First-principles data

FeScSi2 (Pbam)
functional: r2SCAN meta-GGA
N(E_F): 0.45 per eV per atom